r2SCAN predicts that Sc5AlN6 (space group C2/m) has a computed electronic band gap of 0.53 eV.